According to r2SCAN, an In atom (bonded to 5 O; 2.80 Å from the defect) at interstitial H (charge -1; as H on metal; nearest metals In at 1.9 Å, In at 2.1 Å, In at 2.8 Å, In at 2.8 Å and Zn at 2.9 Å) in InGaZnO4 in a low-density amorphous state at 4.75 g/cm³ (remark: not checked against measurements; a learned potential made the glass; the structure isn't a minimum in HSE06; usually not the lowest form at this charge; without the cell's charged background, about 0.2 eV higher per unit of positive charge; with the core hole its sign may differ) has an initial-state contribution to the In 1s binding energy shift from the average over In atoms in the defect-free film of -0.17 eV and an In 1s binding energy shift without final-state effects, relative to the same atom in the absence of the defect of -0.27 eV.
According to LDA on r²SCAN+rVV10 geometries, a substrate-free HfO2 film 6 cation layers thick, cut parallel to the (001) plane of the tetragonal P42/nmc crystal (indices for (a, b, c) = (3.6, 3.6, 5.2) Å, substitutional NH on O sites, 2 per 25 Å² on each side) (remark: not checked against measurements) has a total energy of the corresponding bulk phase relative to the bulk m-phase (P21/c) of 114.6 meV per cation.
According to optB88-vdW//rev-vdW-DF2, the surface reaction CH2C(CH)N_ads → CH2CCH_ads + N_ads on NiSi(010) terminated by both Ni and Si atoms (axis convention b < a < c) (remark: the same calculation in rev-vdW-DF2 missed its lab check) has a barrier height from the adsorbed reactant to the transition state of 1.34 eV.
According to HSE06 on r²SCAN+rVV10 geometries, a substrate-free Hf0.5Zr0.5O2 film 3 cation layers thick, cut parallel to the (101) plane of the tetragonal P42/nmc crystal (hkl relative to a 3.6 Å × 3.6 Å × 5.2 Å cell, alternating Hf and Zr cation planes, each surface covered with 4 H2O per 45 Å² cell) (remark: not checked against measurements; it may have no barrier to the lower form; sensitive to the arrangement of H; only metastable; the k-mesh can miss a band edge) has an IP (surface with the higher vacuum level) of 6.62 eV, an IE (lower-E_vac face) of 6.58 eV, an E_vac − E_CBM at the surface with the higher vacuum level of 1.05 eV, an electron affinity of the surface with the lower vacuum level of 1.01 eV and a calculated band gap (counting any surface states) of 5.6 eV.
At the CCSD(T)//PBE0-D3(BJ) level, the gas-phase reaction TiCpBr3 → TiCpBr2 + Br shows a bond dissociation enthalpy, ΔH_298 of 296.1 kJ mol⁻¹.
At the rev-vdW-DF2 on r²SCAN+rVV10 geometries level, one CH4 molecule in a-SiBCN containing 8 at.% H (Si28B24N54C8H10 cell) (at the bottleneck of one cell, ring of 4 Si, 3 B and 7 N atoms, centered 1.54 Å from the nearest atom of the unperturbed glass, shortest contact H–B 1.56 Å) (remark: not checked against measurements; the glass is a bond-switching model; for the intact gas, which may also react with the glass) shows an overall permeation barrier along the optimal minimum-energy path (MEP) through the glass, referenced to the isolated gas species of 4.70 eV.
According to LAK on r²SCAN geometries, a Ga atom (with a share of the trapped electrons; neighbours O at 1.84, 1.87 and 2.29 Å; nearest metal Ga at 2.48 Å; 1.45 Å from the defect) at an O vacancy (charge 0; the missing O was bonded to 1 In and 2 Ga; nearest metals Ga at 1.4 Å, Ga at 1.7 Å, In at 2.3 Å, Ga at 3.5 Å and Zn at 3.6 Å) in amorphous indium gallium zinc oxide with an atomic ratio of In:Ga:Zn = 2:3:1 (remark: such values missed their lab check; a learned potential made the glass) has a ⁷¹Ga NMR quadrupolar coupling parameter C_Q of 40.8 MHz and a η_Q of 0.45.
According to DD-PBE0 on HSE06 geometries, a Fe dopant on a Si site in 4H-SiC (4H polytype, charge +2, spin 1, on the hexagonal site of Si, about C3v symmetry, nucleus: C with 4 Si at 1.88 to 1.90 Å, 4.74 Å from the atom with the most spin, mean of 6 alike) (remark: may be spin-contaminated) has a carbon-13 contact hyperfine coupling of 0.32 MHz, an axial component b of the carbon-13 hyperfine tensor (A∥ = a + 2b) of -0.62 MHz and a N↑ − N↓ in the atom's Voronoi cell of -0.017 electrons.